First-principles data

compound & space group & system & theory & result \\
\hline
antipolar orthorhombic (Pbca) Hf0.5Zr0.5O2 with Gd on 3.12% of the cation sites and Ta on 3.12% of the cation sites & - & stress-free, one quasi-random Hf15Zr15GdTaO64 cell & r2SCAN+rVV10 & effective coordination number around Gd 6.9; mean bond distance of Gd to its bonded neighbours 2.290 angstrom; effective coordination number around Hf 6.8; mean bond distance of Hf to its bonded neighbours 2.136 angstrom; effective coordination number around Zr 6.8; mean bond distance of Zr to its bonded neighbours 2.147 angstrom \\
ordered Ge$_{0.25}$Si$_{0.75}$ & P$\bar{4}$m2 & Si-site Ti (Ti$_{\mathrm{Si}}$), an ordered alloy, on the 2g site with 2 Si + 2 Ge neighbours at a mean 2.38 Å & DD-RSH-CAM & nearest-neighbor Ti-Si distance (charge state 0) 2.49 angstrom; Δr(Ti) from the lattice site, q = 0 0.03 angstrom; nearest-neighbor Ti-Si distance (charge state -1) 2.52 angstrom; Δr(Ti) from the lattice site, q = -1 0.03 angstrom \\